First-principles data

| crystal | symmetry | case | method | remark | result |
|---|---|---|---|---|---|
| MgAl2O4 spinel | Fd-3m, No. 227 | point defect Fe_i | r²SCAN | this charge state isn't settled | Fe–O nearest-neighbour bond length for charge +4 1.82 Å |
| distorted-rutile NbO2 | I41/a, No. 88 | point defect Fe_i | r²SCAN | this charge state isn't settled | Fe–O nearest-neighbour bond length for charge +6 1.85 Å; Fe–O nearest-neighbour bond length for charge +3 1.98 Å; Fe–O nearest-neighbour bond length for charge +1 1.98 Å |
| rhombohedral YOF | R-3m | Fe on Y's site | HSE | - | Fe–O nearest-neighbour bond length for charge +3 1.61 Å; Δr(Fe) from the lattice site, q = +3 0.72 Å; Fe–O nearest-neighbour bond length for charge +2 1.69 Å; Δr(Fe) from the lattice site, q = +2 0.70 Å; Fe–O nearest-neighbour bond length for charge +1 1.78 Å; Δr(Fe) from the lattice site, q = +1 0.63 Å |